Computed values

optB88-vdW//rev-vdW-DF2 gives the CH2CC + O → CHCC + OH reaction with all species adsorbed on Ru(10-11) (remark: not checked against measurements) a reaction energy (each species adsorbed separately) of 0.43 eV.